Sc$_{3}$TaO (Pm$\bar{3}$m); MACE-MPA-0 (machine-learned potential); longitudinal speed of sound in a polycrystal 4.796 km/s; transverse speed of sound in a polycrystal 2.505 km/s; elastic Debye temperature 322.9 K
BaIr$_{2}$BP (I4mm); DFT-r2SCAN; phonon-limited resistivity at 300 K 34 μΩ cm
Sr2Ir2AlSi (P4mm), -4.5% biaxial strain in the (001) plane; DFT-PBEsol; calculated band gap 0.0 eV
Mg3Hf2ZrO9 (Cmmm); AK13; electron effective mass 0.50 electron masses